DFT results

We ran r2SCAN+U+rVV10 on monoclinic KAgCoCl₅ [C2/c] and found that its m*_DOS (electrons) is 7.1 mₑ, its effective conduction band density of states (300 K) is 4.7e+20 cm⁻³, its spacing of the two lowest conduction bands in the spin channel of the CBM is 0.00 eV, its hole mass is 4.0 mₑ, its m*_DOS,h is 8.0 mₑ and its effective density of states in the valence band at 300 K is 5.7e+20 cm⁻³.
When Cu2MgGaS4 [I-42m] is calculated with r²SCAN, the logarithmic derivative of the magnetic moment with respect to volume is 5.71 and the bulk modulus (K) is 76.8 GPa.
When K4Pa3TaN8 [R-3m] is calculated with r2SCAN shifted to the HSE06 gap + spin-orbit coupling, the calculated absorption edge offset above E_g is 0.41 eV, the lowest photon energy with direct absorption coefficient α_dir ≥ 10 μm⁻¹ is 3.24 eV, the α_direct at λ = 589 nm is 0.00 per μm and the theoretical maximum power conversion efficiency of a 0.5 μm thick solar cell from direct absorption is 7.6 %.
When monoclinic Nb₂RuSi₂ [C2/m] is calculated with HSE06, the calculated E_g is 0.00 eV.